First-principles data

AgSnCrSe3 (space group Cmcm), (010) surface, 14.4 Å film
functional: r²SCAN
work function φ: 4.72 eV

VMg₂O₃ (space group #71), N on the O site (site 2 of 2), 1 out of 18
functional: r2SCANh
theoretical widest band gap in the vicinity of the Fermi level: 2.391 eV
theoretical occupied-unoccupied gap: 0.000 eV

BiYO₂I₂, Te on the I site (next to 1 Bi, 4 I, 4 O and 4 Y) in a sheet, 1 out of 8
functional: LDA
remark: doubtful
theoretical widest band gap in the vicinity of the Fermi level: 1.420 eV

ordered Hg₀.₅Zn₀.₅Te (space group #31), (100)-oriented surface, 4.4-Å-thick slab
functional: HSE06
E_vac − E_VBM: 5.68 eV

Si₈CGe₇ (space group #6), Ga on the Si site (site 4 of 8), 12.5% Ga-doped
functional: PBEsol
average DOS within approximately ±0.4 eV of the Fermi level: 0.163 states/eV per atom

YLi (space group #65)
functional: HSE06
remark: doubtful: the cell and its end members may not have kept one structure
ΔE_mix vs. P63/mmc Li and P63/mmc Y: 121.2 meV atom⁻¹

LaOs2B2 (space group Fddd), neutral Xe interstitial, 30-atom cell
functional: PBEsol
average DOS within approximately ±0.4 eV of the Fermi level: 0.337 states/eV per atom

Al₉Ni₂Sr (space group #191), Cu on the Ni site, 1 out of 12
functional: r²SCAN
unit cell dimension a: 7.879 Å
c lattice constant: 3.918 Å
mean distance between the dopant and its 9 nearest neighbours: 2.498 Å
volume change per atom: 0.303 %

MoNbZr₆C₈ (space group #12), S on the C site (site 2 of 4), 1 out of 24
functional: r2SCAN-L
remark: doubtful: it includes the strain energy of another functional's geometry
energy of substitution: -0.90 eV

ordered InP₀.₇₅As₀.₂₅ (space group #25), Ge on the As site, 1 out of 4
functional: PET-OMat-S (machine-learned potential)
energy of substitution: 1.18 eV

MgCd3Te4 (space group Cm)
functional: r²SCAN
formation enthalpy: -0.69 eV per atom

Cu₂MgBa (space group #166)
functional: PBEsol
average DOS within approximately ±0.4 eV of the Fermi level: 0.528 states/eV per atom

Co4NiAl3 (space group Cmmm)
functional: r²SCAN
magnetic moment: 0.37 μB per atom

Ti2ZnN (space group P63/mmc)
functional: WC
average DOS within approximately ±0.4 eV of the Fermi level: 0.543 states/eV per atom

Zn₂MgP₂, (11-20) surface slab, ~8 Å thick, indexed on the ordered crystal's axes, outermost Zn replaced by Be
functional: PBEsol
theoretical E_gap: 1.21 eV

Pd₅Nb₄ (space group #139), neutral vacant Pd site (next to 6 Nb and 6 Pd), 27-atom cell, Nb-rich growth conditions
functional: rev-vdW-DF2
remark: doubtful: it includes the strain energy of another functional's geometry
E_f: 1.59 eV